Crystal & Symmetry & Case & Functional & Result \\
\hline
zincblende GaN & F-43m, No. 216 & ε_[111] = +1.5%, uniaxial & Tersoff (force field) & total energy per atom referenced to zero strain 2.534 meV/atom; stress along the uniaxial loading direction (positive for tension) 4.776 GPa \\
chalcopyrite CdSnAs$_2$ & - & biaxial ε$_∥$ = -0.8%, (110) plane & PBEsol & total energy per atom referenced to zero strain 1.123 meV/atom; average in-plane normal stress (+ tensile, − compressive) -0.807 GPa \\
MgYAuGa & F-43m & +1% uniaxial strain along [110] & r²SCAN & total energy per atom referenced to zero strain 0.593 meV/atom; stress along the uniaxial loading direction (positive for tension) 0.895 GPa \\
tetragonal Hg2 Mg2 Se3 Te1 & P-4m2, No. 115 & biaxial ε$_∥$ = +0.8%, (100) plane & LDA & total energy per atom referenced to zero strain 0.803 meV/atom; average in-plane normal stress (+ tensile, − compressive) 0.580 GPa \\